Simulation summary

We ran DD-PBE0 on HSE06 geometries on a vacant O site paired with an Y-for-Zr substitution in baddeleyite (zirconium dioxide) (charge 0, spin 1/2, on the O site with 3 Zr at a mean 2.09 Å, about C1 symmetry, nucleus: Zr with 6 O at 2.05 to 2.27 Å, 3.49 Å from the atom with the most spin) (remark: hardly checked against measurements for such a metal; the orbital term is left out, and may be large; the isotropic part lacks core polarization) and found that its ⁹¹Zr dipolar hyperfine term T (A∥ = a_iso + 2T) is -11.6 MHz.